Computed values

[r²SCAN] TiAl₂Ge (space group I4/mmm): electron occupation of the 4p subshell per germanium atom = 2.8, centre of gravity of the occupied Ge 4p states with respect to the Fermi energy = -4.32 eV
[r²SCAN] Sc2N (space group R-3m): imaginary part of the dielectric constant due to interband transitions at 0.5 eV = 30, imaginary part of the dielectric constant due to interband transitions at 0.75 eV = 25, imaginary part of the dielectric constant due to interband transitions at 1 eV = 19, imaginary part of the dielectric constant due to interband transitions at 1.25 eV = 21, imaginary part of the dielectric constant due to interband transitions at 1.5 eV = 13, imaginary part of the dielectric constant due to interband transitions at 2 eV = 6.2
[r2SCAN+rVV10] NH₄SbF₆ (space group C2/c): nearest-neighbour N–H distance = 1.02 Å, nearest-neighbour Sb–F distance = 1.89 Å
[r2SCAN+U+rVV10] Rb2NaCrI6 (space group C2/m): electron effective mass for density of states calculations = 6.6 m₀, N_C (300 K) = 4.3e+20 per cm³, E(next same-spin CB) − E(lowest CB) = 0.00 eV, effective hole mass = 1.3 m₀, density of states effective mass of holes = 2.5 m₀, N_V (300 K) = 9.6e+19 per cm³
[r2SCAN+U] TlFe(SO₄)₂ (space group R3̄): basal-plane hole effective mass = 6.0 m₀, hole effective mass along c = 7.0 m₀
[r²SCAN] Sr₂AgZn₄Sn₃ (space group P4̄m2): theoretical E_gap = 0.0 eV
[r²SCAN] VPt₂Au (space group P4/mmm): theoretical E_gap = 0.0 eV
[r2SCAN+U] CsNpV₂O₈ (space group C2/m): formation energy = -2.6 eV/atom
[r²SCAN] CaAgGa₃ (space group Cmcm): spectral position of the reflectivity minimum = 460 nm, reflectance R(λ_dip) = 54 %
[r²SCAN] La₂RhCuAs₂O₂ (space group P4̄m2): 400–700 nm absorption cross section per volume of a sphere in water in the small-particle limit = 13 μm²/μm³, 700–1350 nm absorption cross section per volume of a sphere in water in the small-particle limit = 14 μm²/μm³
[r²SCAN] NbV₃Ru₂ (space group Cmmm): ⟨q_Bader⟩(Nb) = 0.12 e, ⟨q_Bader⟩(V) = 0.83 e, ⟨q_Bader⟩(Ru) = -1.31 e
[HSE] Cs2PbF8 (space group C2/m): theoretical E_gap = 5.2 eV
[r²SCAN] BaWN3 (space group C2): electron effective mass at 18° from the c axis = 0.35 m₀, effective mass of conduction electrons along a direction inclined 18° to the reciprocal lattice vector a* = 0.97 m₀, electron effective mass along [010] = 8.5 m₀
[r²SCAN] Li₆H₅F (space group C2/m): formation energy = -0.9 eV/atom
[r²SCAN] MgTa₄Ir₅ (space group P4/mmm): real part ε_1 of the complex permittivity for 633 nm light = 9.3, ε″(633 nm) = 18
[r2SCAN shifted to the HSE06 gap] KPH₄ (space group Cmcm): n_a(589 nm) = 1.72, refractive index n_b at 589 nm = 1.72, real part of the refractive index for E ∥ c at 589 nm = 1.77